Computed values

Within BEEF-vdW on rescaled rev-vdW-DF2 geometries, B-doped stepped Rh(211) (one dopant atom on the Rh site 2.2 Å below the surface) (B relaxes off the site) (remark: the same calculation in rev-vdW-DF2 missed its lab check on pure metals) is found to have a substitutional incorporation energy (B source: gaseous BH3 minus 3/2 H2, Rh sink: crystalline Rh) of -0.48 eV and an energy of segregation from the corresponding site 4.5 Å deep to this site (negative if favorable) of -0.74 eV. the gas-phase reaction Ru(C6H6)(chd) → Ru(chd) + C6H6 (chd: 1,3-cyclohexadiene) was studied in a collision-limit estimate on ωB97M-V//PBE0-D3(BJ) (remark: not checked against measurements; unsure, as CCSD(T) disagrees), where its upper bound on log10(k∞/s⁻¹) at 200 °C equals -14.0, its upper bound on log10(k∞/s⁻¹) at 300 °C equals -8.3 and its upper bound on log10(k∞/s⁻¹) at 400 °C equals -4.3. Within HSE06 on r²SCAN geometries, an O atom (bonded to 1 In, 1 Ga and 2 Zn; 2.84 Å from the defect) at interstitial H (charge +1; as a hydroxyl; nearest metals Zn at 2.4 Å, Ga at 2.5 Å, Ga at 2.5 Å, In at 2.6 Å and In at 3.0 Å) in low-density a-InGaZnO4 model with ρ = 5.53 g·cm⁻³ (remark: such values missed their lab check; a learned potential made the glass) is found to have a ¹⁷O quadrupole coupling constant (C_Q) of 1.88 MHz. Within scalar-relativistic LDA, the isolated neutral Bi–Bi diatomic system (lowest electronic state found, head-on collision, by centre-of-mass energy) (remark: not checked against measurements) is found to have a distance of closest approach at 300 eV of 1.095 Å, a distance of closest approach at 1000 eV of 0.833 Å and a distance of closest approach at 3000 eV of 0.619 Å. Within RPBE + Boltzmann transport, B2 ScRu (remark: the same calculation in r2SCAN missed its lab check) is found to have a ρ_ph(295 K) of 8.56 uOhm cm, a ρ_ph(373 K) of 11.0 uOhm cm and a ρ_ph(673 K) of 19.1 uOhm cm. the vapor-phase conversion of NbCl5 and AlH(CH3)2 into NbHCl4 and Al(CH3)2Cl by exchange of ligands was studied in ωB97X-D3(BJ), where its length of the newly formed Nb–H bond in the first product equals 1.70 Å, its MBO of the newly formed Nb–H bond in product 1 equals 0.95, its q_Hirshfeld(Nb) in product 1 equals 0.70 e, its r_Al–Cl (new bond in product 2) equals 2.11 Å, its Mayer's bond order for the new aluminum-chlorine bond in the second-listed product equals 1.14 and its q_Hirshfeld(Al) in product 2 equals 0.58 e. The etch step *Hf + *OH + HI(g) → *Hf-I + H2O(g) (HI turning OH into H2O) on aminated monoclinic-phase HfO2(001) whose surface holds 3.8 bridging NH2 and 3.8 bridging OH per nm² (1.06 nm² cell) was studied in HSE06-D3(BJ)//r²SCAN+rVV10 (remark: not checked against measurements; the surface is metastable, as it has a lower form), where its adsorption energy before reaction (negative if bound) equals -0.41 eV. Within r²SCAN+rVV10//rev-vdW-DF2, the reaction SiFI2* → SiI2* + F* on Si-terminated C49-TiSi2(021) (axes a < c < b) (remark: not checked against measurements; an adsorbate has partly split) is found to have a reaction energy relative to isolated adsorbed species, without coadsorbate interactions of -0.18 eV. Within harmonic transition-state theory on r²SCAN+rVV10//rev-vdW-DF2, the reaction CH2CC* → CHCC* + H* on Sc/Si-terminated ScSi(010) (axes c < a < b) (remark: the same calculation in rev-vdW-DF2 missed its lab check on barriers; the program warned about an electronic state) is found to have a log10 of the reverse rate coefficient in s⁻¹ per surface site at 300 °C, for unit coverages of the reacting species of 3.2. A Si atom (in Cl3Si; bonded to 3 Cl, and to O of the surface) of the adsorbed product of the step O-H* + SiCl4 → O-SiCl3* + HCl on hydroxylated α-Al2O3(0001) slab carrying 15.3 bridging OH groups per square nanometer of surface (coverage 0.73 per nm²) was studied in PBEsol ΔSCF on r²SCAN+rVV10 geometries (remark: its lab check passed, but had no case like this; the product may have lower forms), where its silicon 2p3/2 ionisation energy referred to the adsorbate-free surface's vacuum level after calibration against a single measured line equals 107.55 eV. CH3CH(CH2)NCHCNC adsorption on Ni-terminated δ-Ni2Si(100), axes ordered b < a < c was studied in r²SCAN+rVV10//rev-vdW-DF2 (remark: the same calculation in rev-vdW-DF2 missed its lab check), where its E_form (ref. CH4(g), NH3(g), H2(g)) equals 8.76 eV. Within r²SCAN+rVV10, Si(nPr)(OMe)3 adsorbed on hydroxylated anatase TiO2(001), with 4.7 terminal OH per nm² (coverage 0.78 per nm², intact) (remark: the real surface's reconstruction is left out) is found to have a shortest bond from adsorbate O to surface Ti of 2.04 Å, a shortest bond from adsorbate Si to surface O of 1.71 Å, a shortest H-bond distance r(H···O), surface-donated of 2.06 Å, a maximum adsorption-induced Si–O bond length change of 0.186 Å, a maximum adsorption-induced Si–C bond length change of 0.020 Å and a maximum adsorption-induced C–O bond length change of 0.011 Å. A free-standing [111] nanowire (d = 1.31 nm) of cubic Al3Sc (space group #221) (56 atoms per repeat, as Al42Sc14) was studied in RPBE on rescaled r²SCAN geometries (remark: not checked against measurements), where its per-atom excess energy E_exc vs. bulk (0 K) equals 0.458 eV atom⁻¹ and its excess energy normalized by the nominal surface area at 0 K equals 1.38 J/m². C2H2(ads) → 2 CH(ads) on Ir(111) with 23.3 preadsorbed B atoms per nm² (1.03 nm² cell) was studied in rev-vdW-DF2 (remark: this method missed its lab check on clean surfaces' barriers; the saddle has no imaginary mode on a rigid slab; the surface itself rearranges; the layer rearranges into a higher form than its reference, and a lower one may exist; the search may have missed a lower arrangement of the layer; the clean surface's value is doubtful), where its ΔΔE_TS (covered − clean, each vs. gas phase) equals -0.31 eV. V_O + 2 H near the a-Al2O3/a-In3GaZn2O8 interface (0.4 Å into the amorphous Al2O3 from interface 1) was studied in r²SCAN (remark: one site in one model; the passivant doesn't stay bonded at the defect; this method missed its lab check), where its O–H bond length in charge state +4 equals 0.984 Å, its harmonic ν(O-H) at charge state +4 equals 3355 cm-1, its anharmonic ν(O-H), q = +4 equals 3071 cm-1, its harmonic vibrational frequency of the O-D stretch, charge +4 equals 2442 cm-1 and its ν_anh(O-D), charge +4 equals 2293 cm-1. Within RPBE//r²SCAN+rVV10, the reaction O(surface) + 2 HF(g) → 2 F(surface) + H2O(g) on F-substituted α-quartz SiO2(0001) (4.9 O nm⁻² removed from the clean siloxane surface, 2 F added per O removed) (1.44 nm² cell) (remark: not checked against measurements; a rebuilt layer, which a real surface needn't reach) is found to have a coverage-averaged reaction energy, 0 → this coverage of -1.46 eV and an average ΔE of reaction over the coverage range from 3.5 per nm² to the present coverage of -1.35 eV. Within ωB97M-V//ωB97X-D3(BJ), the ScF2⁺ + F + 2e⁻ channel in electron ionization of gaseous ScF3 (remark: not checked against measurements) is found to have an E_th (thermochemical, 0 K) of 13.75 eV. the aqueous cleavage of the Si-N bond of SiCl(OH)2-NHSiH3 (a cluster model of nitride with leftover Cl) by water (helped by H3PO4) (3 further explicit waters, etchant at 1 mol/L, associative path) was studied in ωB97M-V/SMD//B3LYP-D4 (remark: this method missed its lab check), where its electronic energy ΔE of the product complex referenced to the free reactants equals -93.5 kJ mol⁻¹. Within r²SCAN, Cu on C's site in 4H-SiC (space group P63mc) (4H polytype, quasi-cubic (k) C site, neutral, 3 unpaired electrons) is found to have a radial distance R of the 4 nearest Si atoms from Cu of 2.11 Å and a Cu–Si bond-stretching force constant (4 nearest Si neighbours) of 12.9 eV/Å². the Σ13(510)[001] symmetric tilt GB in fcc Au was studied in r²SCAN, where its minimum Au-Au distance equals 2.69 Å. The reaction HfI4 → HfI3* + I* at a full inhibitor layer of 3-hexyne (bound by hexyne → C6H9* + ½ H2; 3.2 per nm²), less one molecule per cell, on pristine Ru(0001) (1.57 nm² cell, gas at 10 Pa) was studied in transition-state theory on r²SCAN+rVV10 (remark: not checked against measurements; from a constrained structure, not a true saddle; the inhibitors move aside, over an unknown barrier; the rate leaves out the wait in a deeper state, so may be far too fast; the top may be a constrained point on the way into the layer; with estimated vibrations), where its log10 of the prefactor of the reaction from the adsorbed state in s⁻¹ at 250 °C equals 13.4 and its log10 of the rate constant from the adsorbed state in s⁻¹ at 250 °C equals 9.8. A Ga atom (with a share of the trapped electrons; neighbours O at 1.85, 1.85 and 1.86 Å; nearest metal In at 2.67 Å; 1.6 Å from the defect) at an O vacancy (charge 0; the missing O was bonded to 2 In, 1 Ga and 1 Zn; nearest metals In at 1.4 Å, Ga at 1.6 Å, In at 2.5 Å, Zn at 2.6 Å and Ga at 3.7 Å) in amorphous In-Ga-Zn-O (In:Ga:Zn = 1:3:2) was studied in r²SCAN ΔSCF (remark: not checked against measurements; a learned potential made the glass), where its gallium 2p core-level binding energy minus its mean value in the film without defects equals -0.50 eV. Within harmonic transition-state theory on RPBE//rev-vdW-DF2, the dissociation step Mo(NH)I3(ad) → MoI3(ad) + NH(ad) on β-Mo2N(001) with mixed Mo/N termination (remark: the program warned about an electronic state; only an estimate, as no saddle converged) is found to have a lg(k_fwd/s⁻¹) at 200 °C of -0.5, a lg(k_fwd/s⁻¹) at 300 °C of 1.9 and a lg(k_fwd/s⁻¹) at 400 °C of 3.5. an adlayer of CN on W(110) (1.14 nm² cell) was studied in optB88-vdW//rev-vdW-DF2, where its mean energy of formation per adspecies at a surface density of 6.1 nm⁻², relative to CH4(g), NH3(g) and H2(g) equals 0.63 eV and its mean energy of formation per adspecies at a surface density of 7.0 nm⁻², relative to CH4(g), NH3(g) and H2(g) equals 0.69 eV.